Simulation summary

Task: estimate the HSE06 hybrid DFT result for Li$_3$Mg$_2$OsO$_6$ in Fddd, no. 70.
Answer: formation energy per atom -2.1 eV/atom

Q: What does r2SCAN+rVV10 give for NiIn4C2 in C2/m?
A: The total magnetic moment per atom is 0.0 Bohr magnetons per atom.

Task: estimate the r2SCAN meta-GGA result for OsReCN$_3$ in P2$_1$, no. 4.
Answer: formation energy per atom 0.5 eV/atom

Q: What does r2SCAN meta-GGA give for MnPdBe in P4/mmm, no. 123?
A: The G is 81 GPa and the tensile modulus is 202 GPa.

In the lab, AlPO4 (phase not stated) shows an optical gap of 8.1 eV.
Task: estimate the HSE06 hybrid DFT result for AlPO4 in P21.
Answer: theoretical E$_{gap}$ 7.4 eV

Task: estimate the r2SCAN meta-GGA result for Sr$_2$ZrSe$_4$ in P2$_1$/c, no. 14.
Answer: formation energy per atom -2.0 eV/atom

Task: estimate the HSE06 hybrid DFT result for Cs$_2$MnS$_2$ in Ibam, no. 72.
Answer: total magnetic moment per atom 0.0 Bohr magnetons per atom

Task: estimate the HSE06+D3 result for IrV$_2$O$_7$ in Pa$\bar{3}$, no. 205.
Answer: V/N 15 Å³ per atom

Task: estimate the HSE06 hybrid DFT result for K$_3$TlSc$_2$S$_6$ in P$\bar{3}$m1, no. 164.
Answer: total magnetic moment per atom 0.0 Bohr magnetons per atom

Q: What does r2SCAN+U give for Hf2NiSrO6 in Pmn2_1, #31?
A: The calculated density is 8.05 g/cm^3 and the energy relative to the most stable decomposition products is 101 meV atom⁻¹.

Task: estimate the r2SCAN meta-GGA result for Ca5VP4 in Pmc21.
Answer: calculated density 2.70 g/cm^3, energy relative to the most stable decomposition products 54 meV atom⁻¹, E$_{coh}$ per atom 4.08 eV/atom and DOS(E$_F$) 0.12 per eV per atom

Q: What does r2SCAN meta-GGA give for MoNi$_2$Cu in C2/m, no. 12?
A: The calculated density is 9.64 g/cm^3, the energy relative to the most stable decomposition products is 38 meV atom⁻¹, the E$_{coh}$ per atom is 4.71 eV/atom and the DOS(E$_F$) is 0.43 per eV per atom.

Q: What does r2SCAN meta-GGA give for Gd$_2$TaO$_5$ in P2$_1$/c, no. 14?
A: The V/N is 15 Å³ per atom.

Q: What does r2SCAN meta-GGA give for Y$_4$Fe$_6$NiSi$_9$ in C2, no. 5?
A: The bulk modulus is 120 GPa.

Q: What does r2SCAN meta-GGA give for FeF$_4$ in I4$_1$/amd, no. 141?
A: The theoretical E$_{gap}$ is 2.4 eV.

Task: estimate the r2SCAN+rVV10 result for YTaF8 in P21/c.
Answer: V/N 12 Å³ per atom

Task: estimate the HSE06 hybrid DFT result for B$_3$P$_3$N$_8$ in P$\bar{4}$, no. 81.
Answer: total magnetic moment per atom 0.0 Bohr magnetons per atom

Task: estimate the r2SCAN meta-GGA result for V$_2$AsSe in P$\bar{6}$m2, no. 187.
Answer: formation energy per atom -0.8 eV/atom

Task: estimate the r2SCAN meta-GGA result for TiIn$_2$C in Pmmn, no. 59.
Answer: formation energy per atom -0.5 eV/atom

Task: estimate the r2SCAN meta-GGA result for MnZrGeN$_3$ in P1, no. 1.
Answer: calculated density 6.00 g/cm^3, energy relative to the most stable decomposition products 96 meV atom⁻¹, E$_{coh}$ per atom 5.38 eV/atom and DOS(E$_F$) 0.14 per eV per atom

Q: What does r2SCAN+rVV10 give for Ag2Ge2RuS5 in P1?
A: The formation energy per atom is -0.3 eV/atom.

Q: What does G0W0@HSE06 with spin-orbit coupling give for CdAu$_2$SiTe$_4$ in I$\bar{4}$2m, no. 121 (start: HSE06)?
A: The energy margin of the topological classification (G0W0) is 0.37 eV and the signed inversion gap at the G0W0 level (negative when bands are inverted) is 0.37 eV.

Task: estimate the r2SCAN meta-GGA result for Zr$_2$VSi in P2$_1$/m, no. 11 (remark: the magnetic order is undecided).
Answer: largest local moment 0.68 Bohr magnetons, saturation magnetization 0.00 T, absolute spin polarisation at the Fermi level 0.00 % and FM stabilisation energy against the most favourable competing order -4 meV per magnetic atom

Task: estimate the r2SCAN meta-GGA result for YCo4Si2 in P42/mnm.
Answer: V/N 13 Å³ per atom